DFT results

clean RuAl(110) surface, ordered monolayer of the thiol C6H5F9S (R-SH → RS* + ½ H2, R = 1H,1H,2H,2H-perfluorohexyl), coverage 2.66 molecules nm⁻², 1 per surface cell; BEEF-vdW on rev-vdW-DF2 geometries (remark: not checked against measurements; r2SCAN+rVV10's magnetism here may be an artefact); grafting energy per molecule from the vapour onto the ungrafted surface (favourable when negative) -2.30 eV; work function Φ of the uncoated substrate 4.91 eV
α-cristobalite SiO2(101) surface with 4.9 single silanol groups per nm², band of the bend of OH bonded to Si (mixed with the Si-O stretch of O bonded to B and Si; Si-O stretch of OH bonded to Si; 2 modes per cell) at the reacting site after the step O-H* + BCl3 → O-BCl2* + HCl, cell area 1.6 nm²; PBEsol (remark: not checked against measurements; the product may have lower forms); IR intensity per cell with the field normal to the surface 6.1 km/mol